| Compound | System | Functional | Remark | Result |
|---|---|---|---|---|
| HNMe2 adsorbed on bare cubic TaN(100), distorted | molecular adsorption, coverage 0.65 nm⁻² | r2SCAN+rVV10 | this method missed its lab check; the thin slab distorts; the surface is metastable, as it has a lower form | energy of adsorption, negative when adsorption is favorable -1.60 eV |
| AlMe2Cl adsorbed on fluorinated hexagonal La2O3(0001), with 15.0 F per nm² | molecular adsorption, coverage 0.83 nm⁻² | ωB97M-V//r2SCAN+rVV10 | not checked against measurements; one of several forms of this termination; counts from the monomer, though the vapour can be largely dimers; the surface is metastable, as it has a lower form | energy of adsorption, negative when adsorption is favorable -1.75 eV |
| C2H4 adsorbed on fluorinated α-Al2O3(0001), with 15.3 bridging F per nm² | coverage 0.73 per nm², intact | RPBE-D3//r2SCAN+rVV10 | not checked against measurements | energy of adsorption, negative when adsorption is favorable -0.18 eV |
| atomic F adsorbed on bare α-quartz SiO2(0001), closed by siloxane bridges | adsorbate surface density 0.70 × 10¹⁸ m⁻² | RPBE-D3//r2SCAN+rVV10 | not checked against measurements; a bond of the surface opens | energy of adsorption, negative when adsorption is favorable -2.14 eV; adsorption energy per half F$_2$ molecule consumed, free F$_2$ as reference -1.16 eV |